Within r2SCAN on HSE06 geometries, Cu_Zr in m-ZrO2 (charge +1, spin 1, about C1 symmetry, nucleus: Zr with 7 O at 2.07 to 2.19 Å, 4.46 Å from the atom with the most spin) (remark: hardly checked against measurements for such a metal; a lower, rearranged state exists; the isotropic part lacks core polarization; in a test radical the isotropic part was over 25% off the all-electron value) is found to have an axial ⁹¹Zr hyperfine coupling b (A∥ = a + 2b) of -0.24 MHz.